Relaxed structures from a DFT study of W substituting for Al at the coincidence interface of Al3Sc(111) with Ru(0001)

They can include metastable forms and reference structures, such as a clean host or a free molecule. Learned potentials proposed many of the starting structures, and made any amorphous part.

A periodic cell (Al53Ru52Sc18W), relaxed in r2SCAN with the first 25 atoms held:
124
Lattice="8.6688 5.0049 0 -8.6688 5.0049 0 0 0 22.5399" pbc="T T T"
Ru -1.45 5.388 18.533
Ru 0.716 7.213 18.533
Ru -1.947 8.177 18.533
Ru -0.723 2.644 18.589
Ru -3.371 3.463 18.593
Ru 3.981 3.914 18.589
Ru -5.94 4.21 18.589
Ru 1.167 4.574 18.629
Ru 6.015 5.798 18.593
Ru -3.961 6.318 18.629
Ru 3.344 6.512 18.593
Ru 0.113 9.886 18.629
Ru 1.996 1.921 18.665
Al 3.461 2.65 20.705
Al -2.259 2.723 20.696
Al 0.632 2.825 20.705
Al 4.818 5.204 20.696
Al -6.774 5.293 20.705
Al 3.428 7.845 20.696
Al -0.73 5.262 20.84
Al -2.417 7.616 20.84
Al 0.465 7.9 20.84
Sc -3.724 5.145 20.895
Sc 7.648 5.263 20.895
Sc 2.064 5.365 20.895
Al 0.57 1.141 0.636
Al 2.019 3.627 0.644
Al -5.215 6.138 0.64
Al -3.758 3.614 0.676
Sc -0.862 3.619 0.656
Sc 4.883 3.636 0.658
Al -2.302 6.127 0.674
Al 6.328 6.145 0.669
Al 0.567 6.163 0.672
Al 3.472 6.157 0.66
Al -0.896 8.626 0.68
Sc 2.024 8.664 0.653
Al -0.864 2.007 3.03
Sc 2.024 2.001 3.012
Al -5.204 4.502 3.026
Al -2.298 4.493 3.036
Al 0.581 4.499 3.023
Al 3.473 4.499 3.028
Al 6.353 4.499 3.037
Al -3.755 7.005 3.024
Sc -0.863 7.003 3.023
Al 2.024 7.017 3.032
Sc 4.911 7.002 3.018
Al 0.581 9.509 3.024
Al -2.297 2.873 5.383
Al 0.59 2.879 5.397
Al 3.474 2.868 5.402
Al -6.636 5.363 5.383
Sc -3.75 5.367 5.397
Al -0.855 5.351 5.385
Sc 2.034 5.365 5.392
Al 4.926 5.377 5.392
Sc 7.819 5.379 5.41
Al -2.297 7.872 5.372
Al 0.597 7.871 5.383
Al 3.478 7.862 5.386
Al -3.773 3.731 7.723
Sc 5.001 3.712 7.73
Al 0.627 6.207 7.74
Al 6.408 6.258 7.745
Sc 2.014 8.724 7.74
Al 0.607 1.264 7.772
Sc -0.87 3.755 7.771
Al -5.165 6.194 7.758
Al -2.297 6.219 7.767
Al 3.517 6.184 7.814
Al -0.824 8.758 7.775
Al 2.121 3.794 7.853
Sc 2.112 2.066 10.093
Sc -3.645 2.21 10.066
W 3.727 4.572 10.142
Al 2.145 6.787 10.084
Sc -0.767 7.037 10.065
Al 0.832 4.546 10.223
Al 6.503 4.703 10.183
Al -2.535 4.788 10.245
Al -0.763 2.365 10.271
Al -5.516 4.413 10.262
Al -3.671 7.248 10.257
Al 0.487 9.642 10.253
Ru -1.16 1.034 12.295
Ru 0.829 3.037 12.348
Ru 2.769 5.019 12.322
Ru 0.202 5.767 12.339
Ru -2.433 6.47 12.324
Ru -0.497 8.452 12.328
Ru 3.546 2.302 12.351
Ru -1.804 3.734 12.37
Ru 5.487 4.186 12.38
Ru -4.35 4.589 12.371
Ru -7.051 5.361 12.357
Ru 2.245 7.707 12.364
Ru 4.834 6.799 12.482
Ru 1.992 1.911 14.447
Ru -0.685 2.614 14.443
Ru -5.975 4.226 14.442
Ru -1.353 5.336 14.424
Ru -4.023 6.17 14.441
Ru 0.659 7.295 14.412
Ru -2.01 8.051 14.433
Ru 0.022 9.977 14.43
Ru -3.332 3.429 14.463
Ru 3.937 3.828 14.456
Ru 1.282 4.575 14.464
Ru 6.012 5.72 14.462
Ru 3.282 6.517 14.485
Ru -1.079 1.098 16.519
Ru 3.527 2.312 16.532
Ru 0.862 3.034 16.528
Ru -1.788 3.812 16.514
Ru 5.535 4.224 16.514
Ru -4.438 4.65 16.516
Ru 2.823 4.971 16.525
Ru -7.093 5.379 16.518
Ru 0.182 5.746 16.481
Ru -2.461 6.555 16.48
Ru 4.883 6.904 16.511
Ru 2.221 7.694 16.519
Ru -0.42 8.445 16.475

A periodic cell (Al53Ru52Sc18W), relaxed in r2SCAN with the first 25 atoms held:
124
Lattice="8.6688 5.0049 0 -8.6688 5.0049 0 0 0 22.5399" pbc="T T T"
Ru -1.45 5.388 18.533
Ru 0.716 7.213 18.533
Ru -1.947 8.177 18.533
Ru -0.723 2.644 18.589
Ru -3.371 3.463 18.593
Ru 3.981 3.914 18.589
Ru -5.94 4.21 18.589
Ru 1.167 4.574 18.629
Ru 6.015 5.798 18.593
Ru -3.961 6.318 18.629
Ru 3.344 6.512 18.593
Ru 0.113 9.886 18.629
Ru 1.996 1.921 18.665
Al 3.461 2.65 20.705
Al -2.259 2.723 20.696
Al 0.632 2.825 20.705
Al 4.818 5.204 20.696
Al -6.774 5.293 20.705
Al 3.428 7.845 20.696
Al -0.73 5.262 20.84
Al -2.417 7.616 20.84
Al 0.465 7.9 20.84
Sc -3.724 5.145 20.895
Sc 7.648 5.263 20.895
Sc 2.064 5.365 20.895
Al 0.595 1.091 0.634
Al 2.044 3.58 0.637
Al -5.192 6.09 0.644
Al -3.733 3.567 0.665
Sc -0.837 3.569 0.654
Sc 4.907 3.587 0.654
Al -2.275 6.08 0.671
Al 0.59 6.116 0.677
Al 3.499 6.108 0.66
Al 6.351 6.098 0.676
Al -0.871 8.581 0.677
Sc 2.051 8.613 0.655
Al -0.823 1.926 3.021
Sc 2.065 1.918 3.006
Al -5.161 4.424 3.024
Al -2.256 4.418 3.033
Al 0.624 4.419 3.022
Al 3.514 4.419 3.022
Al 6.389 4.419 3.033
Al -3.714 6.928 3.02
Sc -0.82 6.924 3.027
Al 2.067 6.933 3.033
Sc 4.953 6.925 3.017
Al 0.622 9.428 3.019
Al -2.231 2.768 5.378
Al 0.644 2.758 5.386
Al 3.544 2.756 5.381
Sc 2.101 5.245 5.392
Al -6.577 5.257 5.386
Sc -3.678 5.269 5.391
Al -0.786 5.251 5.388
Al 4.983 5.263 5.39
Sc 7.871 5.264 5.385
Al 0.655 7.749 5.391
Al -2.247 7.773 5.377
Al 3.546 7.752 5.392
Al -3.668 3.624 7.727
Sc 5.043 3.595 7.744
Al -2.209 6.113 7.742
Al 6.47 6.115 7.717
Al -0.768 8.626 7.736
Sc 2.103 8.584 7.733
Al 0.644 1.095 7.771
Sc -0.787 3.626 7.765
Al 2.139 3.594 7.759
Al -5.093 6.068 7.767
Al 0.769 6.074 7.816
Al 3.571 6.092 7.817
Sc 2.13 1.896 10.089
Sc -0.7 6.924 10.05
Sc 5.173 6.966 10.053
Al -5.289 4.248 10.15
Al 3.765 4.409 10.21
Al 0.858 4.498 10.229
Al 6.74 4.548 10.215
Al -2.426 4.651 10.21
W 2.257 6.751 10.169
Al 0.772 9.294 10.238
Al -0.691 2.298 10.299
Al -3.668 7.051 10.253
Ru -1.209 1.075 12.346
Ru 3.537 2.372 12.335
Ru 0.838 3.039 12.336
Ru 5.464 4.255 12.335
Ru 0.173 5.756 12.346
Ru -2.434 6.487 12.337
Ru 2.142 7.787 12.341
Ru -0.519 8.491 12.319
Ru -1.807 3.745 12.401
Ru -4.368 4.624 12.357
Ru 2.749 5.038 12.354
Ru -7.089 5.378 12.352
Ru 4.773 6.923 12.482
Ru 3.949 3.858 14.45
Ru 1.27 4.582 14.446
Ru -1.368 5.358 14.435
Ru -4.031 6.195 14.438
Ru 0.632 7.308 14.424
Ru -2.038 8.09 14.413
Ru 0.015 9.998 14.431
Ru 1.986 1.928 14.451
Ru -0.674 2.639 14.453
Ru -3.356 3.451 14.47
Ru -5.986 4.267 14.461
Ru 5.961 5.753 14.455
Ru 3.261 6.538 14.486
Ru -1.093 1.11 16.515
Ru 3.526 2.327 16.525
Ru 0.863 3.046 16.526
Ru -1.795 3.821 16.516
Ru 5.529 4.241 16.514
Ru -4.444 4.667 16.525
Ru 2.816 4.98 16.523
Ru -7.101 5.394 16.525
Ru 0.177 5.748 16.484
Ru -2.468 6.577 16.477
Ru 4.867 6.92 16.517
Ru 2.21 7.708 16.515
Ru -0.436 8.459 16.474

A periodic cell (Al53Ru52Sc18W), relaxed in r2SCAN with the first 25 atoms held:
124
Lattice="8.6688 5.0049 0 -8.6688 5.0049 0 0 0 22.5399" pbc="T T T"
Ru -1.45 5.388 18.533
Ru 0.716 7.213 18.533
Ru -1.947 8.177 18.533
Ru -0.723 2.644 18.589
Ru -3.371 3.463 18.593
Ru 3.981 3.914 18.589
Ru -5.94 4.21 18.589
Ru 1.167 4.574 18.629
Ru 6.015 5.798 18.593
Ru -3.961 6.318 18.629
Ru 3.344 6.512 18.593
Ru 0.113 9.886 18.629
Ru 1.996 1.921 18.665
Al 3.461 2.65 20.705
Al -2.259 2.723 20.696
Al 0.632 2.825 20.705
Al 4.818 5.204 20.696
Al -6.774 5.293 20.705
Al 3.428 7.845 20.696
Al -0.73 5.262 20.84
Al -2.417 7.616 20.84
Al 0.465 7.9 20.84
Sc -3.724 5.145 20.895
Sc 7.648 5.263 20.895
Sc 2.064 5.365 20.895
Al 0.545 1.095 0.646
Al 1.996 3.583 0.645
Al -5.241 6.091 0.642
Al -3.783 3.572 0.673
Sc -0.887 3.577 0.664
Sc 4.858 3.59 0.656
Al -2.325 6.085 0.678
Al 0.545 6.118 0.679
Al 3.453 6.112 0.673
Al 6.305 6.1 0.672
Al -0.92 8.584 0.679
Sc 1.997 8.615 0.663
Al -0.901 1.925 3.028
Sc 1.983 1.919 3.017
Al -5.239 4.429 3.029
Al -2.332 4.428 3.05
Al 0.537 4.426 3.042
Al 3.44 4.422 3.03
Al 6.313 4.424 3.042
Al -3.796 6.931 3.028
Sc -0.906 6.929 3.031
Sc 4.882 6.935 3.028
Al 0.538 9.427 3.036
Al 1.983 6.946 3.053
Al -2.338 2.784 5.391
Al 0.542 2.761 5.394
Al 3.437 2.757 5.406
Al -6.696 5.24 5.39
Sc 2.011 5.248 5.39
Sc -3.805 5.266 5.4
Al 4.885 5.266 5.41
Sc 7.76 5.273 5.408
Al -2.359 7.773 5.381
Al 3.437 7.761 5.395
Al -0.866 5.3 5.476
Al 0.526 7.7 5.48
Al -2.262 6.118 7.725
Al -0.853 8.506 7.734
Al 0.522 1.098 7.774
Al -3.821 3.595 7.767
Sc -0.934 3.603 7.771
Sc 4.927 3.594 7.761
Al 1.989 3.669 7.789
W 0.582 6.046 7.806
Al -5.217 6.078 7.763
Al 3.378 6.06 7.794
Al 6.333 6.113 7.762
Sc 1.985 8.592 7.762
Sc 2.015 1.914 10.085
Al 1.969 6.68 10.114
Sc -0.888 6.925 10.073
Sc 4.916 6.936 10.115
Al -5.482 4.291 10.245
Al 3.694 4.277 10.233
Al 0.609 4.476 10.176
Al 6.576 4.549 10.167
Al -2.59 4.581 10.202
Al -3.781 6.933 10.237
Al -0.84 2.228 10.261
Al 0.546 9.459 10.255
Ru -1.165 1.041 12.338
Ru 3.543 2.363 12.338
Ru 0.849 3.054 12.305
Ru 2.816 5.09 12.332
Ru -7.055 5.37 12.337
Ru 0.235 5.796 12.34
Ru -2.432 6.492 12.336
Ru 2.271 7.737 12.342
Ru -0.482 8.466 12.332
Ru -1.764 3.776 12.367
Ru 5.49 4.247 12.36
Ru -4.335 4.618 12.351
Ru 4.889 6.922 12.553
Ru 1.994 1.923 14.437
Ru -0.655 2.637 14.436
Ru 3.955 3.863 14.442
Ru -5.967 4.252 14.443
Ru 1.302 4.583 14.434
Ru -8.63 4.989 14.435
Ru -1.329 5.367 14.421
Ru -4.017 6.193 14.437
Ru 0.677 7.322 14.412
Ru -2.02 8.079 14.416
Ru -3.315 3.481 14.487
Ru 6.011 5.736 14.484
Ru 3.295 6.546 14.481
Ru -1.07 1.112 16.521
Ru 3.532 2.331 16.521
Ru 0.873 3.047 16.521
Ru -1.77 3.829 16.516
Ru 5.536 4.23 16.516
Ru -4.438 4.673 16.522
Ru 2.829 4.982 16.52
Ru -7.085 5.391 16.521
Ru 0.198 5.753 16.473
Ru -2.454 6.572 16.474
Ru 4.885 6.923 16.515
Ru 2.226 7.711 16.517
Ru -0.42 8.454 16.472

A periodic cell (Al53Ru52Sc18W), relaxed in r2SCAN with the first 25 atoms held:
124
Lattice="8.6688 5.0049 0 -8.6688 5.0049 0 0 0 22.5399" pbc="T T T"
Ru -1.45 5.388 18.533
Ru 0.716 7.213 18.533
Ru -1.947 8.177 18.533
Ru -0.723 2.644 18.589
Ru -3.371 3.463 18.593
Ru 3.981 3.914 18.589
Ru -5.94 4.21 18.589
Ru 1.167 4.574 18.629
Ru 6.015 5.798 18.593
Ru -3.961 6.318 18.629
Ru 3.344 6.512 18.593
Ru 0.113 9.886 18.629
Ru 1.996 1.921 18.665
Al 3.461 2.65 20.705
Al -2.259 2.723 20.696
Al 0.632 2.825 20.705
Al 4.818 5.204 20.696
Al -6.774 5.293 20.705
Al 3.428 7.845 20.696
Al -0.73 5.262 20.84
Al -2.417 7.616 20.84
Al 0.465 7.9 20.84
Sc -3.724 5.145 20.895
Sc 7.648 5.263 20.895
Sc 2.064 5.365 20.895
Al 0.554 1.094 0.641
Al 2.001 3.583 0.64
Al -5.233 6.089 0.643
Al -3.777 3.565 0.669
Sc -0.881 3.57 0.654
Sc 4.863 3.588 0.661
Al -2.318 6.08 0.677
Al 0.55 6.115 0.676
Al 3.455 6.108 0.669
Al 6.307 6.096 0.67
Al -0.915 8.581 0.677
Sc 2.005 8.614 0.654
Al -0.894 1.927 3.025
Sc 1.999 1.918 3.012
Al -5.232 4.421 3.027
Al -2.332 4.415 3.034
Al 0.548 4.419 3.024
Al 3.441 4.418 3.031
Al 6.32 4.417 3.039
Al -3.785 6.922 3.028
Sc -0.897 6.924 3.027
Al 1.994 6.938 3.034
Sc 4.883 6.922 3.024
Al 0.554 9.429 3.024
Al 3.442 2.748 5.408
Al -2.344 2.758 5.39
Al 0.542 2.762 5.377
Al -6.669 5.254 5.396
Sc -3.791 5.25 5.403
Al -0.908 5.251 5.38
Sc 1.987 5.256 5.395
Al 4.889 5.255 5.398
Sc 7.782 5.266 5.395
Al -2.341 7.756 5.397
Al 0.562 7.766 5.373
Al 3.433 7.758 5.392
Al 0.541 1.1 7.744
Sc -0.915 3.614 7.74
Al 2 3.61 7.743
Al 0.542 6.071 7.729
Al -0.876 8.628 7.73
Al -3.82 3.581 7.764
Sc 4.93 3.609 7.761
Al -2.426 6.091 7.832
Al 3.445 6.065 7.769
Al 6.345 6.122 7.773
Sc 1.967 8.551 7.757
Al -5.178 6.082 7.87
Sc -0.855 6.939 10.022
Sc 1.929 1.943 10.064
Sc 4.862 6.95 10.11
Al -0.912 2.216 10.227
Al 3.65 4.285 10.188
Al 0.538 4.427 10.234
Al -5.411 4.456 10.165
Al 6.523 4.46 10.163
Al -2.599 4.597 10.166
Al 1.98 6.665 10.184
W -3.802 6.946 10.265
Al 0.558 9.443 10.251
Ru -1.17 1.042 12.328
Ru 3.493 2.399 12.302
Ru 0.839 3.047 12.341
Ru -4.339 4.61 12.329
Ru 2.815 5.086 12.329
Ru -7.06 5.377 12.347
Ru 0.215 5.802 12.326
Ru -2.385 6.545 12.31
Ru -0.491 8.461 12.329
Ru -1.775 3.768 12.356
Ru 5.474 4.234 12.355
Ru 2.295 7.758 12.359
Ru 4.882 6.929 12.557
Ru -0.673 2.636 14.444
Ru 3.943 3.858 14.445
Ru -5.964 4.266 14.436
Ru 1.303 4.59 14.437
Ru -8.639 4.99 14.436
Ru -1.335 5.359 14.426
Ru -4.015 6.196 14.435
Ru 0.674 7.32 14.411
Ru -2.021 8.082 14.42
Ru 1.991 1.917 14.457
Ru -3.314 3.493 14.483
Ru 6.012 5.739 14.483
Ru 3.289 6.537 14.479
Ru -1.072 1.108 16.524
Ru 3.535 2.33 16.523
Ru 0.868 3.053 16.524
Ru -1.777 3.832 16.522
Ru 5.532 4.234 16.519
Ru -4.439 4.675 16.526
Ru 2.826 4.98 16.524
Ru -7.087 5.387 16.527
Ru 0.198 5.756 16.476
Ru -2.455 6.57 16.474
Ru 4.886 6.925 16.511
Ru 2.226 7.712 16.512
Ru -0.419 8.453 16.473

A periodic cell (Al53Ru52Sc18W), relaxed in r2SCAN with the first 25 atoms held:
124
Lattice="8.6688 5.0049 0 -8.6688 5.0049 0 0 0 22.5399" pbc="T T T"
Ru -1.45 5.388 18.533
Ru 0.716 7.213 18.533
Ru -1.947 8.177 18.533
Ru -0.723 2.644 18.589
Ru -3.371 3.463 18.593
Ru 3.981 3.914 18.589
Ru -5.94 4.21 18.589
Ru 1.167 4.574 18.629
Ru 6.015 5.798 18.593
Ru -3.961 6.318 18.629
Ru 3.344 6.512 18.593
Ru 0.113 9.886 18.629
Ru 1.996 1.921 18.665
Al 3.461 2.65 20.705
Al -2.259 2.723 20.696
Al 0.632 2.825 20.705
Al 4.818 5.204 20.696
Al -6.774 5.293 20.705
Al 3.428 7.845 20.696
Al -0.73 5.262 20.84
Al -2.417 7.616 20.84
Al 0.465 7.9 20.84
Sc -3.724 5.145 20.895
Sc 7.648 5.263 20.895
Sc 2.064 5.365 20.895
Al 0.549 1.083 0.644
Al 1.997 3.574 0.639
Al -5.24 6.082 0.644
Al -3.779 3.556 0.668
Sc -0.889 3.558 0.663
Sc 4.859 3.577 0.656
Al -2.317 6.073 0.679
Al 0.549 6.104 0.68
Al 3.455 6.097 0.674
Al 6.305 6.085 0.672
Al -0.916 8.572 0.677
Sc 2.008 8.603 0.661
Al -0.904 1.911 3.036
Sc 1.984 1.907 3.015
Al -5.24 4.401 3.042
Al 0.552 4.408 3.023
Al 3.437 4.406 3.031
Al 6.318 4.402 3.038
Al -3.79 6.915 3.026
Sc -0.89 6.912 3.03
Al 2.001 6.923 3.047
Sc 4.881 6.909 3.03
Al 0.542 9.416 3.021
Al -2.332 4.396 3.051
Al 0.52 2.742 5.387
Al 3.435 2.74 5.412
Al -6.69 5.243 5.393
Al -0.897 5.236 5.381
Sc 1.992 5.227 5.404
Al 4.883 5.233 5.393
Sc 7.767 5.239 5.4
Sc -3.796 5.26 5.388
Al -2.349 7.749 5.397
Al 0.575 7.745 5.375
Al -2.412 2.754 5.492
Al 3.489 7.749 5.49
Al 3.51 6.126 7.741
Al 6.271 6.18 7.743
Al 0.515 1.083 7.772
W -3.828 3.601 7.827
Sc -0.887 3.611 7.763
Al 2.031 3.597 7.781
Sc 4.923 3.577 7.766
Al -5.2 5.993 7.798
Al -2.42 6.007 7.774
Al 0.553 6.056 7.755
Sc 1.938 8.545 7.769
Al -0.904 8.612 7.751
Sc 1.972 1.906 10.096
Al -2.625 4.498 10.132
Sc -0.914 6.918 10.059
Sc 4.864 6.864 10.125
Al -0.892 2.209 10.242
Al -5.387 4.259 10.151
Al 3.62 4.254 10.209
Al 0.527 4.405 10.248
Al 6.594 4.549 10.172
Al 1.949 6.64 10.206
Al -3.806 6.921 10.245
Al 0.605 9.384 10.258
Ru -1.169 1.048 12.337
Ru 3.531 2.367 12.341
Ru 0.839 3.041 12.345
Ru 5.473 4.251 12.346
Ru -4.366 4.648 12.345
Ru 2.825 5.097 12.34
Ru -7.059 5.368 12.339
Ru 0.25 5.812 12.325
Ru -2.43 6.486 12.311
Ru -0.496 8.467 12.319
Ru -1.764 3.798 12.351
Ru 2.286 7.757 12.363
Ru 4.887 6.928 12.557
Ru -0.672 2.644 14.44
Ru 3.951 3.868 14.443
Ru -5.965 4.264 14.448
Ru 1.302 4.592 14.435
Ru -8.634 4.992 14.429
Ru -1.327 5.375 14.414
Ru -4.017 6.199 14.439
Ru 0.672 7.329 14.415
Ru -2.024 8.084 14.408
Ru 1.992 1.924 14.453
Ru -3.315 3.503 14.478
Ru 6.01 5.732 14.482
Ru 3.293 6.546 14.485
Ru -1.072 1.113 16.52
Ru 3.534 2.333 16.524
Ru 0.87 3.053 16.523
Ru -1.774 3.837 16.515
Ru 5.535 4.231 16.517
Ru -4.437 4.678 16.524
Ru 2.828 4.984 16.523
Ru -7.089 5.392 16.525
Ru 0.197 5.758 16.473
Ru -2.452 6.574 16.472
Ru 4.888 6.931 16.512
Ru 2.225 7.714 16.518
Ru -0.424 8.458 16.472

A periodic cell (Al53Ru52Sc18W), relaxed in r2SCAN with the first 25 atoms held:
124
Lattice="8.6688 5.0049 0 -8.6688 5.0049 0 0 0 22.5399" pbc="T T T"
Ru -1.45 5.388 18.533
Ru 0.716 7.213 18.533
Ru -1.947 8.177 18.533
Ru -0.723 2.644 18.589
Ru -3.371 3.463 18.593
Ru 3.981 3.914 18.589
Ru -5.94 4.21 18.589
Ru 1.167 4.574 18.629
Ru 6.015 5.798 18.593
Ru -3.961 6.318 18.629
Ru 3.344 6.512 18.593
Ru 0.113 9.886 18.629
Ru 1.996 1.921 18.665
Al 3.461 2.65 20.705
Al -2.259 2.723 20.696
Al 0.632 2.825 20.705
Al 4.818 5.204 20.696
Al -6.774 5.293 20.705
Al 3.428 7.845 20.696
Al -0.73 5.262 20.84
Al -2.417 7.616 20.84
Al 0.465 7.9 20.84
Sc -3.724 5.145 20.895
Sc 7.648 5.263 20.895
Sc 2.064 5.365 20.895
Al 0.548 1.09 0.643
Al 1.995 3.579 0.643
Al -5.24 6.087 0.642
Al -3.783 3.565 0.673
Sc -0.885 3.563 0.663
Sc 4.856 3.581 0.656
Al -2.322 6.075 0.679
Al 0.546 6.109 0.68
Al 3.449 6.103 0.673
Al 6.301 6.092 0.674
Al -0.92 8.574 0.682
Sc 2 8.613 0.663
Al -0.899 1.921 3.044
Sc 1.985 1.911 3.017
Al -5.251 4.42 3.038
Al -2.344 4.411 3.035
Al 0.544 4.402 3.039
Al 3.431 4.412 3.034
Al 6.304 4.406 3.038
Al -3.797 6.917 3.028
Sc -0.901 6.909 3.034
Al 1.986 6.923 3.037
Sc 4.871 6.923 3.03
Al 0.547 9.421 3.041
Al -2.373 2.747 5.4
Al 3.428 2.742 5.395
Sc -3.802 5.249 5.398
Al -0.904 5.218 5.38
Sc 1.987 5.246 5.406
Al 4.866 5.248 5.413
Sc 7.737 5.239 5.39
Al 0.539 7.739 5.387
Al -2.362 7.75 5.402
Al 3.406 7.762 5.391
Al 0.549 2.691 5.492
Al -6.738 5.284 5.493
Al 1.94 3.481 7.749
Al -5.364 6.065 7.736
W 0.491 1.07 7.803
Al -3.856 3.573 7.77
Sc -0.975 3.633 7.767
Sc 4.89 3.568 7.761
Al 0.536 6.041 7.762
Al 3.421 6.019 7.78
Al -2.42 6.076 7.754
Al 6.392 6.095 7.799
Sc 1.955 8.499 7.772
Al -0.884 8.675 7.775
Sc 1.986 1.923 10.108
Al -0.845 2.054 10.113
Sc -0.933 6.9 10.053
Sc 4.821 6.907 10.118
Al 3.615 4.255 10.213
Al -2.606 4.537 10.177
Al 6.489 4.508 10.168
Al 1.924 6.633 10.21
Al -3.825 6.902 10.241
Al 0.461 9.563 10.171
Al -5.544 4.276 10.262
Al 0.481 4.389 10.263
Ru -1.173 1.058 12.324
Ru 0.842 3.039 12.35
Ru -1.742 3.771 12.34
Ru -4.328 4.631 12.322
Ru -7.066 5.36 12.333
Ru 0.253 5.82 12.324
Ru -2.427 6.513 12.316
Ru -0.484 8.476 12.289
Ru 3.547 2.369 12.359
Ru 5.47 4.257 12.378
Ru 2.83 5.093 12.351
Ru 2.293 7.74 12.374
Ru 4.898 6.928 12.557
Ru 1.998 1.916 14.447
Ru -0.667 2.639 14.44
Ru -5.962 4.262 14.446
Ru 1.304 4.593 14.438
Ru -8.639 4.99 14.423
Ru -1.329 5.368 14.408
Ru -4.011 6.194 14.437
Ru 0.673 7.332 14.411
Ru -2.009 8.086 14.407
Ru -3.306 3.499 14.474
Ru 3.953 3.865 14.454
Ru 6.011 5.735 14.494
Ru 3.3 6.547 14.488
Ru -1.068 1.111 16.521
Ru 3.534 2.329 16.525
Ru 0.872 3.05 16.521
Ru -1.771 3.834 16.515
Ru 5.538 4.229 16.519
Ru -4.434 4.675 16.522
Ru 2.828 4.984 16.526
Ru -7.09 5.389 16.521
Ru 0.194 5.759 16.469
Ru -2.449 6.572 16.469
Ru 4.89 6.932 16.515
Ru 2.225 7.714 16.517
Ru -0.419 8.459 16.47

A slab (Al53Ru52Sc18W), relaxed in r2SCAN with the first 25 atoms held:
124
Lattice="8.6688 5.0049 0 -8.6688 5.0049 0 0 0 33.41" pbc="T T F"
Ru -1.451 5.388 12.631
Ru 0.715 7.212 12.631
Ru -1.948 8.176 12.631
Ru -0.724 2.643 12.686
Ru -3.372 3.462 12.69
Ru 3.98 3.913 12.686
Ru -5.941 4.21 12.686
Ru 1.166 4.573 12.726
Ru 6.014 5.797 12.69
Ru -3.962 6.317 12.726
Ru 3.343 6.512 12.69
Ru 0.112 9.886 12.726
Ru 1.995 1.92 12.762
Al 3.46 2.649 14.802
Al -2.259 2.723 14.794
Al 0.631 2.825 14.802
Al 4.817 5.203 14.794
Al -6.775 5.292 14.802
Al 3.427 7.845 14.794
Al -0.731 5.261 14.937
Al -2.418 7.616 14.937
Al 0.465 7.899 14.937
Sc -3.725 5.145 14.993
Sc 7.647 5.262 14.993
Sc 2.063 5.365 14.993
Ru -1.111 1.146 6.503
Ru 3.548 2.309 6.502
Ru 0.882 3.063 6.501
Ru -1.789 3.835 6.504
Ru 5.547 4.231 6.504
Ru -4.45 4.615 6.504
Ru 2.883 4.992 6.504
Ru -7.11 5.383 6.5
Ru 0.207 5.763 6.5
Ru -2.446 6.547 6.5
Ru 4.885 6.921 6.505
Ru 2.226 7.691 6.505
Ru -0.44 8.454 6.5
Ru 1.996 1.917 8.514
Ru -0.673 2.674 8.518
Ru -3.346 3.463 8.524
Ru 3.986 3.85 8.519
Ru -5.994 4.233 8.517
Ru 1.317 4.597 8.515
Ru -1.354 5.377 8.508
Ru 6.005 5.769 8.523
Ru -4.012 6.169 8.516
Ru 3.328 6.527 8.523
Ru 0.674 7.295 8.507
Ru -2.001 8.094 8.508
Ru 0.014 10 8.514
Ru -1.085 1.122 10.612
Ru 3.532 2.323 10.616
Ru 0.874 3.05 10.616
Ru -1.797 3.833 10.609
Ru 5.548 4.247 10.609
Ru -4.445 4.657 10.614
Ru 2.842 4.984 10.614
Ru -7.094 5.39 10.616
Ru 0.193 5.745 10.581
Ru -2.46 6.573 10.581
Ru 4.883 6.925 10.595
Ru 2.233 7.689 10.608
Ru -0.418 8.456 10.58
Al 0.548 1.095 17.283
Al -3.78 3.568 17.307
Sc -0.882 3.575 17.301
Al 1.996 3.581 17.284
Sc 4.857 3.589 17.294
Al -5.238 6.092 17.281
Al -2.323 6.084 17.315
Al 0.546 6.117 17.319
Al 3.453 6.113 17.311
Al 6.306 6.099 17.309
Al -0.92 8.581 17.315
Sc 1.998 8.614 17.3
Al -0.898 1.924 19.663
Sc 1.986 1.915 19.651
Al -5.235 4.426 19.663
Al -2.327 4.426 19.684
Al 0.54 4.428 19.681
Al 3.434 4.426 19.667
Al 6.311 4.421 19.678
Al -3.793 6.93 19.665
Sc -0.907 6.931 19.665
Al 1.983 6.946 19.695
Sc 4.885 6.935 19.658
Al 0.541 9.424 19.668
Al 0.55 2.748 22.024
Al -2.326 2.775 22.023
Al 3.434 2.753 22.036
Al -6.687 5.237 22.02
Sc -3.793 5.264 22.03
Sc 1.998 5.255 22.042
Al 4.884 5.261 22.042
Sc 7.766 5.263 22.029
Al -2.348 7.764 22.029
Al 3.446 7.763 22.029
Al -0.869 5.305 22.117
Al 0.52 7.711 22.117
Al 0.525 1.064 24.428
Al -3.778 3.618 24.426
Sc -0.899 3.566 24.384
Sc 4.89 3.583 24.366
Al 1.971 3.676 24.436
Al -5.181 6.079 24.418
Al -2.264 6.098 24.408
W 0.547 6.093 24.441
Al 3.351 6.068 24.437
Al 6.362 6.052 24.417
Al -0.862 8.527 24.409
Sc 2.014 8.608 24.385
Sc 2.022 1.892 26.704
Al 0.631 4.424 26.745
Al 2.035 6.852 26.744
Sc 4.919 6.914 26.703
Al 3.451 4.415 26.843
Al 6.386 4.45 26.823
Al -3.782 6.863 26.826
Sc -0.876 6.912 26.768
Al -0.856 1.903 26.884
Al -5.199 4.395 26.887
Al -2.384 4.424 26.925
Al 0.525 9.464 26.92
